Computed values

amorphous InGaZnO4 of low density (4.75 g/cm³), O atom (bonded to 4 Zn; 3.66 Å from the defect) at an O vacancy holding one H (charge -1; as H on metal; the missing O was bonded to 1 In and 3 Zn; nearest metals Zn at 1.7 Å, In at 2.0 Å, Zn at 2.3 Å, Zn at 3.1 Å and Zn at 3.2 Å) by HSE06 on r2SCAN geometries (remark: such values missed their lab check; a learned potential made the glass; it may ionize in a larger cell; metals trap two of the electrons, and in HSE06 such forms are almost never as stable as charge +1) -> quadrupole coupling C_Q of ¹⁷O -2.69 MHz
amorphous mixed oxide of indium, gallium and zinc in the atomic proportions 3:1:2, O atom (bonded to 2 In and 1 Zn at 1.91 to 2.06 Å), sample 6, generated by quenching, no defect introduced by LAK on r2SCAN geometries (remark: such values missed their lab check; a learned potential made the glass) -> quadrupole coupling C_Q of ¹⁷O 4.74 MHz
amorphous mixed oxide of indium, gallium and zinc in the atomic proportions 1:4:1, O atom (bonded to 3 Ga; 3.59 Å from the defect) at interstitial H (charge -1; as H on metal; nearest metals Ga at 1.6 Å, Ga at 2.2 Å, Ga at 3.2 Å, Ga at 3.3 Å and In at 3.4 Å) by LAK on r2SCAN geometries (remark: such values missed their lab check; a learned potential made the glass; usually not the lowest form at this charge; includes a lasting rearrangement of the glass) -> quadrupole coupling C_Q of ¹⁷O 4.08 MHz
indium zinc oxide (amorphous, 1 In per 2 Zn), O atom (bonded to 3 In and 1 Zn at 2.01 to 2.24 Å), sample 2, generated by quenching, no defect introduced by r2SCAN with semicore states (remark: such values missed their lab check; a learned potential made the glass) -> quadrupole coupling C_Q of ¹⁷O 3.27 MHz
gallium zinc oxide (amorphous, 2 Ga per 1 Zn), O atom (bonded to 2 Ga and 1 Zn; 2.64 Å from the defect) at an O vacancy holding two H (charge 0; as two H on metals; the missing O was bonded to 3 Ga; nearest metals Ga at 1.9 Å, Ga at 2.0 Å, Ga at 2.4 Å, Ga at 3.3 Å and Ga at 3.4 Å) by LAK on r2SCAN geometries (remark: such values missed their lab check; a learned potential made the glass) -> quadrupole coupling C_Q of ¹⁷O 4.84 MHz
amorphous mixed oxide of indium, gallium and zinc in the atomic proportions 2:1:2, O atom (bonded to 2 In, 1 Ga and 1 Zn at 1.89 to 2.18 Å), sample 1, generated by quenching, no defect introduced by r²SCAN (remark: such values missed their lab check; a learned potential made the glass) -> quadrupole coupling C_Q of ¹⁷O -1.41 MHz, field-gradient asymmetry η 0.32
amorphous In-Ga-Zn oxide (In:Ga:Zn = 2:1:1), O atom (bonded to 2 In and 1 Zn; 3.82 Å from the defect) at an O vacancy holding one H (charge +1; as H on metal; the missing O was bonded to 2 In, 1 Ga and 1 Zn; nearest metals In at 2.1 Å, Zn at 2.2 Å, In at 2.2 Å, Ga at 2.5 Å and Zn at 3.0 Å) by HSE06 on r2SCAN geometries (remark: such values missed their lab check; a learned potential made the glass) -> quadrupole coupling C_Q of ¹⁷O 5.23 MHz
amorphous mixed oxide of indium, gallium and zinc in the atomic proportions 1:1:4, O atom (bonded to 1 In and 3 Zn at 2.00 to 2.15 Å), sample 2, generated by quenching, no defect introduced by r2SCAN with semicore states (remark: such values missed their lab check; a learned potential made the glass; the sign means little, as η is near 1) -> quadrupole coupling C_Q of ¹⁷O 2.21 MHz